{"compound": "Si-N hydrolysis in Si(OH)3-NH2 (SiN cluster model, aqueous, F⁻-assisted)", "system": "microsolvated by 3 extra waters, 1 mol/L etchant, associative route", "method": "ωB97M-V/SMD//B3LYP-D4", "remark": "this method missed its lab check; the change with temperature is unreliable; a lower path may exist; ωB97M-V's Si-N barriers are far below those from measured etch rates", "largest free energy barrier at 80 °C measured from the reactants or any preceding minimum [kJ mol⁻¹]": 68.6, "lg(k/s⁻¹) per bond from Eyring theory at 80 °C and c(etchant) = 1 mol/L": 2.7}
{"compound": "aqueous cleavage of the Si-Si bond of Si(OH)-Si at a corner of a ten-atom cage cut from silicon and capped with H, as on a (111) face (a cluster model of silicon) by F⁻", "system": "microsolvated by 3 extra waters, 1 mol/L etchant, associative route", "method": "ωB97M-V/SMD//B3LYP-D4", "remark": "this method missed its lab check; the change with temperature is unreliable", "largest free energy barrier at 80 °C measured from the reactants or any preceding minimum [kJ mol⁻¹]": 75.4, "lg(k/s⁻¹) per bond from Eyring theory at 80 °C and c(etchant) = 1 mol/L": 1.7}
{"compound": "the aqueous cleavage of the Si-N bond of Si(OH)3-NHSiH3 (a cluster model of silicon nitride) by water (helped by F⁻)", "system": "3 further explicit waters, etchant at 1 mol/L, direct path with no adduct", "method": "ωB97M-V/SMD//B3LYP-D4", "remark": "this method missed its lab check; the change with temperature is unreliable; ωB97M-V's Si-N barriers are far below those from measured etch rates", "largest free energy barrier at 80 °C measured from the reactants or any preceding minimum [kJ mol⁻¹]": 85.7, "lg(k/s⁻¹) per bond from Eyring theory at 80 °C and c(etchant) = 1 mol/L": 0.2}
{"compound": "aqueous-phase hydrolysis of the Ge-O linkage by H3O⁺ in the GeCl2(OH)-OGeH3 cluster representing GeO2", "system": "microsolvated by 3 extra waters, 1 mol/L etchant, associative route", "method": "ωB97M-V/SMD//B3LYP-D4", "remark": "this method missed its lab check; the change with temperature is unreliable", "largest free energy barrier at 80 °C measured from the reactants or any preceding minimum [kJ mol⁻¹]": 70.0, "lg(k/s⁻¹) per bond from Eyring theory at 80 °C and c(etchant) = 1 mol/L": 2.5, "largest free energy barrier at 160 °C measured from the reactants or any preceding minimum [kJ mol⁻¹]": 87.4, "lg(k/s⁻¹) per bond from Eyring theory at 160 °C and c(etchant) = 1 mol/L": 2.4}
{"compound": "the aqueous cleavage of the Si-O bond of Si(CH3)(OH)2-OSi(OH)3 (a cluster model of a low-k organosilicate) by H3PO4", "system": "3 further explicit waters, etchant at 1 mol/L, associative path", "method": "ωB97M-V/SMD//B3LYP-D4", "remark": "this method missed its lab check; the change with temperature is unreliable", "largest free energy barrier at 80 °C measured from the reactants or any preceding minimum [kJ mol⁻¹]": 97.8, "lg(k/s⁻¹) per bond from Eyring theory at 80 °C and c(etchant) = 1 mol/L": -1.6, "largest free energy barrier at 160 °C measured from the reactants or any preceding minimum [kJ mol⁻¹]": 116.4, "lg(k/s⁻¹) per bond from Eyring theory at 160 °C and c(etchant) = 1 mol/L": -1.1}
{"compound": "the aqueous cleavage of the Sn-O bond of Sn(OH)3-OIn(OH)2(H2O) (a cluster model of an oxide of In, Ga, Zn or Sn, such as IGZO or ITO) by oxalic acid", "system": "3 further explicit waters, etchant at 1 mol/L, a path on which the metal first binds the new group", "method": "ωB97M-V/SMD//B3LYP-D4", "remark": "this method missed its lab check; the change with temperature is unreliable; the metal has fewer neighbors than in many solids, so may react far more easily than its film; the metal may hold too few waters; ωB97M-V's barriers on metals are below measured ones; forms with a further bridge, which can be much lower, were left out", "largest free energy barrier at 80 °C measured from the reactants or any preceding minimum [kJ mol⁻¹]": 65.6, "lg(k/s⁻¹) per bond from Eyring theory at 80 °C and c(etchant) = 1 mol/L": 3.2}
{"compound": "Si–C cleavage reaction Si(OSiH3)3–CH3 + F⁻ + NH4⁺ in water (cluster model of low-k OSG)", "system": "reactants plus 3 explicit H2O, preformed etchant complex conc. 1 M, direct non-adduct route", "method": "ωB97M-V/SMD//B3LYP-D4", "remark": "this method missed its lab check; the change with temperature is unreliable", "largest free energy barrier at 80 °C measured from the reactants or any preceding minimum [kJ mol⁻¹]": 189.1, "log10 of the per-bond transition state theory rate in s⁻¹ at 80 °C with 1 M preformed etchant complex": -15.1}
{"compound": "reaction Si(SiH3)2(OH)-SiH3 + H2O (Si-Si cleavage, aqueous, Si cluster model)", "system": "1 further explicit water, in pure water, direct path with no adduct", "method": "ωB97M-V/SMD//B3LYP-D4", "remark": "this method missed its lab check; the change with temperature is unreliable", "largest free energy barrier at 80 °C measured from the reactants or any preceding minimum [kJ mol⁻¹]": 138.4, "log10 of the Eyring rate constant per bond (s⁻¹) in pure water at 80 °C": -7.6, "largest free energy barrier at 160 °C measured from the reactants or any preceding minimum [kJ mol⁻¹]": 149.9, "log10 of the Eyring rate constant per bond (s⁻¹) in pure water at 160 °C": -5.1}
{"compound": "reaction of the HF2⁻ anion with Si(OSiH3)F2–OSiH3 (model compound for SiO2) that cleaves the Si–O linkage in water", "system": "microsolvated by 3 extra waters, 1 mol/L etchant, associative route", "method": "ωB97M-V/SMD//B3LYP-D4", "remark": "this method missed its lab check; the change with temperature is unreliable", "largest free energy barrier at 80 °C measured from the reactants or any preceding minimum [kJ mol⁻¹]": 34.7, "lg(k/s⁻¹) per bond from Eyring theory at 80 °C and c(etchant) = 1 mol/L": 7.7}
{"compound": "the aqueous cleavage of the Si-H bond of SiH-H on an edge of a ten-atom cage cut from silicon and capped with H, as on a (100) face (a cluster model of silicon) by F⁻", "system": "3 further explicit waters, etchant at 1 mol/L, associative path", "method": "ωB97M-V/SMD//B3LYP-D4", "remark": "this method missed its lab check; the change with temperature is unreliable", "largest free energy barrier at 80 °C measured from the reactants or any preceding minimum [kJ mol⁻¹]": 129.4, "lg(k/s⁻¹) per bond from Eyring theory at 80 °C and c(etchant) = 1 mol/L": -6.3}
{"compound": "the aqueous cleavage of the Si-O bond of Si(NH2)2(OH)-OSiH3 (a cluster model of silicon oxynitride) by HF", "system": "3 further explicit waters, etchant at 1 mol/L, associative path", "method": "ωB97M-V/SMD//B3LYP-D4", "remark": "this method missed its lab check; the change with temperature is unreliable; probably overstates the barrier, as another protonated group would leave first", "largest free energy barrier at 80 °C measured from the reactants or any preceding minimum [kJ mol⁻¹]": 75.0, "lg(k/s⁻¹) per bond from Eyring theory at 80 °C and c(etchant) = 1 mol/L": 1.8}
{"compound": "the aqueous cleavage of the Ge-Si bond of GeH2(OH)-SiH3 (a cluster model of SiGe) by water", "system": "3 further explicit waters, in pure water, direct path with no adduct", "method": "ωB97M-V/SMD//B3LYP-D4", "remark": "this method missed its lab check; the change with temperature is unreliable; ωB97M-V's barriers for Ge and SiGe are far above those from measured etch rates", "largest free energy barrier at 80 °C measured from the reactants or any preceding minimum [kJ mol⁻¹]": 176.6, "log10 of the Eyring rate constant per bond (s⁻¹) in pure water at 80 °C": -13.3, "largest free energy barrier at 160 °C measured from the reactants or any preceding minimum [kJ mol⁻¹]": 188.9, "log10 of the Eyring rate constant per bond (s⁻¹) in pure water at 160 °C": -9.8}
{"compound": "the aqueous oxidation of the Si-Si bond of SiH(GeH3)(SiH3)-SiH3 (a cluster model of SiGe) by H2O2", "system": "3 further explicit waters, etchant at 1 mol/L, multistep oxidation", "method": "ωB97M-V/SMD//B3LYP-D4", "remark": "this method missed its lab check; the change with temperature is unreliable", "largest free energy barrier at 80 °C measured from the reactants or any preceding minimum [kJ mol⁻¹]": 145.9, "lg(k/s⁻¹) per bond from Eyring theory at 80 °C and c(etchant) = 1 mol/L": -8.7}
{"compound": "the aqueous cleavage of the Si-B bond of SiH2(OH)-BH3⁻ (a cluster model of boron-doped silicon) by OH⁻", "system": "3 further explicit waters, etchant at 1 mol/L, direct path with no adduct", "method": "ωB97M-V/SMD//B3LYP-D4", "remark": "this method missed its lab check; the change with temperature is unreliable; continuum solvation is poor at so high a charge", "largest free energy barrier at 80 °C measured from the reactants or any preceding minimum [kJ mol⁻¹]": 170.3, "lg(k/s⁻¹) per bond from Eyring theory at 80 °C and c(etchant) = 1 mol/L": -12.3}
{"compound": "aqueous cleavage of the Si-N bond of Si(NH2)3-NH2 (a cluster model of silicon nitride) by water (helped by NH4⁺)", "system": "microsolvated by 3 extra waters, 1 mol/L etchant, associative route", "method": "ωB97M-V/SMD//B3LYP-D4", "remark": "this method missed its lab check; the change with temperature is unreliable; ωB97M-V's Si-N barriers are far below those from measured etch rates", "largest free energy barrier at 80 °C measured from the reactants or any preceding minimum [kJ mol⁻¹]": 52.3, "lg(k/s⁻¹) per bond from Eyring theory at 80 °C and c(etchant) = 1 mol/L": 5.1}
{"compound": "the aqueous cleavage of the Ge-Ge bond of Ge(GeH3)(SiH3)(OH)-GeH3 (a cluster model of SiGe) by HF", "system": "3 further explicit waters, etchant at 1 mol/L, direct path with no adduct", "method": "ωB97M-V/SMD//B3LYP-D4", "remark": "this method missed its lab check; the change with temperature is unreliable; ωB97M-V's barriers for Ge and SiGe are far above those from measured etch rates", "largest free energy barrier at 80 °C measured from the reactants or any preceding minimum [kJ mol⁻¹]": 141.1, "lg(k/s⁻¹) per bond from Eyring theory at 80 °C and c(etchant) = 1 mol/L": -8.0}
{"compound": "the aqueous cleavage of the Si-O bond of Si(OH)3-OSO2OH (a cluster model of SiO2 in sulfuric acid) by water (helped by H3PO4)", "system": "3 further explicit waters, etchant at 1 mol/L, associative path", "method": "ωB97M-V/SMD//B3LYP-D4", "remark": "this method missed its lab check; the change with temperature is unreliable", "largest free energy barrier at 80 °C measured from the reactants or any preceding minimum [kJ mol⁻¹]": 39.8, "lg(k/s⁻¹) per bond from Eyring theory at 80 °C and c(etchant) = 1 mol/L": 7.0, "largest free energy barrier at 160 °C measured from the reactants or any preceding minimum [kJ mol⁻¹]": 42.6, "lg(k/s⁻¹) per bond from Eyring theory at 160 °C and c(etchant) = 1 mol/L": 7.8}
{"compound": "breaking of the silicon-silicon bond in Si(OH)3-SiH3 (a molecular model of silicon) by the F⁻ ion in water", "system": "microsolvated by 4 extra waters, 1 mol/L etchant, associative route", "method": "ωB97M-V/SMD//B3LYP-D4", "remark": "this method missed its lab check; the change with temperature is unreliable", "largest free energy barrier at 80 °C measured from the reactants or any preceding minimum [kJ mol⁻¹]": 51.8, "lg(k/s⁻¹) per bond from Eyring theory at 80 °C and c(etchant) = 1 mol/L": 5.2}
{"compound": "aqueous-phase F⁻-induced Si–O cleavage of the borosilicate glass model Si(OH)3–OB(OH)2", "system": "microsolvated by 3 extra waters, 1 mol/L etchant, associative route", "method": "ωB97M-V/SMD//B3LYP-D4", "remark": "this method missed its lab check; the change with temperature is unreliable", "largest free energy barrier at 80 °C measured from the reactants or any preceding minimum [kJ mol⁻¹]": 57.7, "lg(k/s⁻¹) per bond from Eyring theory at 80 °C and c(etchant) = 1 mol/L": 4.3}
{"compound": "breaking of the Si-O bond in a cluster model of SiO2, Si(OH)3-OSi(OH)F2, on reaction with F⁻ in the aqueous phase", "system": "microsolvated by 3 extra waters, 1 mol/L etchant, associative route", "method": "ωB97M-V/SMD//B3LYP-D4", "remark": "this method missed its lab check; the change with temperature is unreliable", "largest free energy barrier at 80 °C measured from the reactants or any preceding minimum [kJ mol⁻¹]": 42.4, "lg(k/s⁻¹) per bond from Eyring theory at 80 °C and c(etchant) = 1 mol/L": 6.6}
{"compound": "aqueous cleavage of the Si-F bond of Si(OSiH3)3-F (a cluster model of fluorinated SiO2) by NH3", "system": "microsolvated by 3 extra waters, 1 mol/L etchant, associative route", "method": "ωB97M-V/SMD//B3LYP-D4", "remark": "this method missed its lab check; the change with temperature is unreliable", "largest free energy barrier at 80 °C measured from the reactants or any preceding minimum [kJ mol⁻¹]": 101.3, "lg(k/s⁻¹) per bond from Eyring theory at 80 °C and c(etchant) = 1 mol/L": -2.1}
{"compound": "aqueous Si(OH)F2-H + F⁻ reaction (Si–H scission)", "system": "microsolvated by 3 extra waters, 1 mol/L etchant, associative route", "method": "ωB97M-V/SMD//B3LYP-D4", "remark": "this method missed its lab check; the change with temperature is unreliable", "largest free energy barrier at 80 °C measured from the reactants or any preceding minimum [kJ mol⁻¹]": 100.9, "lg(k/s⁻¹) per bond from Eyring theory at 80 °C and c(etchant) = 1 mol/L": -2.1}
{"compound": "aqueous cleavage of the Si-N bond of Si(NH2)2-NH in the ring Si(NH2)2NH(SiH2NH) (a cluster model of silicon nitride) by F⁻", "system": "microsolvated by 3 extra waters, 1 mol/L etchant, associative route", "method": "ωB97M-V/SMD//B3LYP-D4", "remark": "this method missed its lab check; the change with temperature is unreliable; ωB97M-V's Si-N barriers are far below those from measured etch rates", "largest free energy barrier at 80 °C measured from the reactants or any preceding minimum [kJ mol⁻¹]": 66.2, "lg(k/s⁻¹) per bond from Eyring theory at 80 °C and c(etchant) = 1 mol/L": 3.1}
{"compound": "the aqueous oxidation of the Si-Si bond of SiH(OH)-SiH2 in the ring SiH(OH)(SiH2)4 (a cluster model of amorphous silicon) by peracetic acid", "system": "3 further explicit waters, etchant at 1 mol/L, multistep oxidation", "method": "ωB97M-V/SMD//B3LYP-D4", "remark": "this method missed its lab check; the change with temperature is unreliable", "largest free energy barrier at 80 °C measured from the reactants or any preceding minimum [kJ mol⁻¹]": 88.8, "lg(k/s⁻¹) per bond from Eyring theory at 80 °C and c(etchant) = 1 mol/L": -0.3}